Simulation summary

Compound	Symmetry	Case	Method	Remark	Defect formation energy [eV]
YNiCuZn	R3m	neutral Ni-on-Y antisite, 32-atom cell, from the pure elements	HSE06	doubtful: it includes the strain energy of another functional's geometry	3.0
trigonal CdZnTe<sub>2</sub>	P3m1, No. 156	neutral Te antisite on the Zn site, 36-atom cell, from the pure elements	r2SCAN	-	2.7
hexagonal Zr<sub>6</sub>FeAl<sub>2</sub>	P-62m, No. 189	neutral Fe antisite on the Al site, 27-atom cell, from the pure elements	revTPSS	doubtful: it includes the strain energy of another functional's geometry	1.5
Al8P7As	Pm	neutral As interstitial, 32-atom cell, from the pure elements	r2SCAN	-	4.4
monoclinic GeSi<sub>2</sub>C<sub>3</sub>	Cm, No. 8	neutral Ge antisite on the C site (site 1 of 3), 54-atom cell, from the pure elements	MACE-MPA-0+D3(BJ) (machine-learned potential)	-	0.9
Zr5Pb3Sb	P63/mcm	neutral Zr-on-Pb antisite, 36-atom cell, from the pure elements	BEEF-vdW	doubtful: it includes the strain energy of another functional's geometry	1.4
In3SbSe2	I4/mmm	neutral Sb vacancy, 30-atom cell, from the pure elements	PBEsol	-	1.0
tetragonal AgCu<sub>3</sub>Zn<sub>4</sub>	P4/mmm, No. 123	neutral Zn vacancy, 32-atom cell, from the pure elements	HSE06	doubtful: it includes the strain energy of another functional's geometry	1.0
WCoGe2Si2	P4/mmm	neutral W-on-Ge antisite, 24-atom cell, from the pure elements	MACE-MPA-0 (machine-learned potential)	-	0.4
monoclinic Ta<sub>5</sub>W<sub>2</sub>VC<sub>8</sub>	Cm, No. 8	neutral Ta vacancy (site 1 of 5), 48-atom cell, from the pure elements	r2SCAN+SOC	-	3.6
rhombohedral Co<sub>3</sub>Sn<sub>2</sub>	R-3m, No. 166	neutral Co antisite on the Sn site (6-fold site), 30-atom cell, Co-rich	r2SCAN	-	1.2
triclinic Ti<sub>4</sub>Mo	P-1, No. 2	neutral Ti vacancy (next to 4 Mo and 10 Ti), 30-atom cell, Ti-rich	LDA	doubtful: it includes the strain energy of another functional's geometry	1.3
trigonal Cs<sub>2</sub>TcF<sub>6</sub>	P-3m1, No. 164	neutral F vacancy, 27-atom cell, from the pure elements	r2SCAN	-	4.6
Ti2Cr2CN3	R-3m	neutral Cr-on-Ti antisite, 32-atom cell, from the pure elements	r2SCAN	-	2.3
tetragonal TiV<sub>5</sub>Sb<sub>2</sub>	P-4m2, No. 115	neutral Ti antisite on the vanadium site (site 1 of 2), 32-atom cell, from the pure elements	HSE06	doubtful: it includes the strain energy of another functional's geometry	0.1
rhombohedral V<sub>3</sub>Mo<sub>4</sub>	R-3, No. 148	neutral Mo antisite on the vanadium site, 28-atom cell, Mo-rich	r2SCAN+SOC	-	-0.2
tetragonal Hg<sub>2</sub>Zn<sub>2</sub>Se<sub>3</sub>Te	P-4m2, No. 115	neutral Se antisite on the Te site, 32-atom cell, from the pure elements	LDA	doubtful: it includes the strain energy of another functional's geometry	-0.1
ZrCu9Zn2	C2/m	neutral Zr-on-Zn antisite, 36-atom cell, from the pure elements	PBEsol	-	-1.1
CaScS2	R-3m	neutral N interstitial, 28-atom cell, from the pure elements	PET-OMat-S (machine-learned potential)	-	0.9
RuPt4Pd	P4/mmm	neutral Pd vacancy, 54-atom cell, from the pure elements	PET-OMAD-S (machine-learned potential)	-	1.3
Hf3C2Sb	P63/mmc	neutral Hf vacancy (3-fold site), 48-atom cell, from the pure elements	optB88-vdW	doubtful: it includes the strain energy of another functional's geometry	3.7
tetragonal MgZn<sub>4</sub>Se<sub>5</sub>	I-4, No. 82	neutral Se vacancy (next to 4 Zn), 30-atom cell, from the pure elements	MACE-MPA-0+D3(BJ) (machine-learned potential)	-	3.8
TiPtPd	Pnma	neutral Pd vacancy, 24-atom cell, from the pure elements	PET-OMAD-S (machine-learned potential)	-	2.0
hexagonal Mg<sub>6</sub>AuBi<sub>2</sub>	P-62m, No. 189	neutral Mg vacancy (10-fold site), 27-atom cell, from the pure elements	r2SCAN+SOC	doubtful: it includes the strain energy of another functional's geometry	1.3